First-principles data

Formula	Symmetry	Functional	E_form [eV/atom]	experimental value
KHg	P-1	DFT (r2SCAN)	-0.27	formation enthalpy = -13.4 kcal/mol, or -0.291 eV/atom (triclinic, 298 K)
YRh2B2	I4/mmm	DFT (r2SCAN)	-0.75	-
BaPtAuAl5	Imm2	DFT (r2SCAN)	-0.68	-
Nb3Ir2In3	P-62m	DFT (r2SCAN)	-0.33	-
Fe3AuAl4	P4/mmm	DFT (r2SCAN)	-0.24	-
Cu13MnSn3S16	P-43n	DFT (r2SCAN)	-0.44	-
BPN3H9	P21/c	r2SCAN+rVV10	-0.33	-
LaY2Ir9	R-3m	DFT (r2SCAN)	-0.64	-
Ni2TeSe	R3m	DFT (r2SCAN)	-0.17	-
C5H2S4	P212121	r2SCAN+rVV10	0.19	-
MgAg2Sb	P4/mmm	DFT (r2SCAN)	-0.11	-
LaAuCd	P-62m	DFT (r2SCAN)	-0.74	-
Ba3Rh7Zn2	R-3m	DFT (r2SCAN)	-0.27	-
Ba3SrAu	Cm	DFT (r2SCAN)	-0.34	-
Rb2PuBr4F2	P-1	r2SCAN+U	-2.41	-
Ca3Zn3Al	Cmcm	DFT (r2SCAN)	-0.30	-
LaPdGaN	P4/nmm	DFT (r2SCAN)	-1.07	-
CsK2MnH6	I4/mmm	DFT (r2SCAN)	-0.19	-
YNiZnGa2	I-4m2	DFT (r2SCAN)	-0.53	-
Nb5Mo4Ir	P4/mmm	DFT (r2SCAN)	-0.21	-
Au4ZnIn	Imma	DFT (r2SCAN)	-0.15	-
CeMgI6	P-31m	r2SCAN+rVV10	-1.22	-
Dy3Al2	P42/mnm	DFT (r2SCAN)	-0.39	-
LaPdPtGa	P-3m1	DFT (r2SCAN)	-0.98	-